When a full inhibitor layer of 2,2,6,6-tetramethyl-3,5-heptanedione (enol) (bound by Hthd → C11H19O2* + ½ H2) on clean ruthenium (0001) surface (1.57 nm² supercell, coverage of 1.9 molecules/nm²) is calculated with r²SCAN+rVV10, the average length of the O–Ru bonds anchoring the molecules to the surface is 2.11 Å, the average length of the C–Ru bonds anchoring the molecules to the surface is 2.19 Å, the average total Bader charge of the largest chemisorbed fragment of a molecule is -0.88 e and the change in the cell's dipole moment from the uninhibited surface (positive if its positive end points outward) is 1.56 e Å.